## C₁₃H₁₂ClNO₃S [P1̄]
r2SCAN+rVV10 results
electron density of states mass: 12 m_e
effective density of conduction states at 300 K: 1e+21 per cm³
distance to the next conduction band: 0.01 eV
hole mass: 10 m_e
hole density of states mass: 8.2 m_e
effective density of valence states at 300 K: 5.8e+20 per cm³

## NiOF₃ [P1̄]
r2SCAN+U+rVV10 results
electron density of states mass: 11 m_e
effective density of conduction states at 300 K: 9.6e+20 per cm³
distance to the next conduction band of its spin: 0.06 eV
hole mass: 39 m_e
hole density of states mass: 21 m_e
effective density of valence states at 300 K: 2.4e+21 per cm³